| formula | space group | case | functional | remark | result |
|---|---|---|---|---|---|
| K3 O9 Sc1 Ta2 | P-3m1, trigonal | W replacing Ta (W_Ta), 1 in 6 | PBEsol | - | substitution energy 0.13 eV |
| Ga2AlAsS3 | Cm | - | r²SCAN | - | incompressibility 45 GPa |
| MoAl5 | P6322 | Mn substituting for Al (site 1 of 3), 1 in 30 | PBEsol | - | a-axis lattice constant 4.882 Å; c 8.771 Å; doped-site bond distance d_avg, averaged over the 12 nearest neighbours 2.766 Å; volume change per atom -0.431 % |
| Mo1 Re1 S8 V2 | Pmm2, orthorhombic | neutral S monovacancy (v_S) (next to 2 Re and 1 V), 24-atom cell | HSE06 | doubtful: the cells may be in different spin or electronic states, so their differences needn't come from the stated change | density of states within about 0.4 eV of the Fermi energy 0.204 states/eV per atom |
| alpha-Ta2C | P-3m1, trigonal | Cd replacing Ta (Cd_Ta), 1 in 18 | LDA | doubtful: it includes the strain energy of another functional's geometry | substitution energy 3.56 eV |
| Li2 Se2 Sr1 | P-3m1, trigonal | - | LDA | doubtful: it includes the strain energy of another functional's geometry | formation energy per atom -1.61 eV per atom |
| Co4 Ni3 | Immm, orthorhombic | (110) slab, 6.0 Å film | PBEsol | - | surface energy 2.43 J m-2 |
| O1 Ti6 | C2/m, monoclinic | C replacing O (C_O), 1 in 4 | PBEsol | - | density of states within about 0.4 eV of the Fermi energy 0.925 states/eV per atom |
| I5 In4 Tl1 | Immm, orthorhombic | (100) slab, 4.8 Å film | WC | doubtful: it includes the strain energy of another functional's geometry | surface energy 0.14 J m-2 |
| WVS2Se2 | Pm | - | PBEsol | - | density of states within about 0.4 eV of the Fermi energy 0.297 states/eV per atom; spin polarization ratio near the Fermi energy -20.42 %; maximum site-projected spin moment 0.915 μ_B |
| Zr3AlC2 MAX phase | P63/mmc | Zn substituting for Al, 1 in 6 | r²SCAN | - | a-axis lattice constant 3.337 Å; c 19.89 Å; doped-site bond distance d_avg, averaged over the 12 nearest neighbours 3.189 Å; volume change per atom -0.156 % |
| Al1 Mo2 | P-3m1, trigonal | neutral Al on the Mo site (Al_Mo), 27-atom cell | r²SCAN | - | density of states within about 0.4 eV of the Fermi energy 0.455 states/eV per atom |
| TaW3S5Se3 | P3m1 | Sb substituting for W (site 1 of 3), 1 in 9 | r2SCAN+D3(BJ) | - | density of states within about 0.4 eV of the Fermi energy 0.261 states/eV per atom |
| RuNi2Ga3 | P4/mmm | - | r²SCAN | - | formation energy per atom -0.37 eV per atom |
| Ga1 Ge1 Pt1 | F-43m, cubic | (110) slab, 8.4 Å film | HSE12s+SOC | doubtful: it includes the strain energy of another functional's geometry | surface energy 1.17 J m-2 |
| Sr2HfS4 | Pbam | (100) surface, 10.9 Å film | HSE06 | - | mean NN distance 2.633 Å; distance between the top and bottom atomic planes of the slab 10.45 Å; shortest interatomic contact 2.393 Å |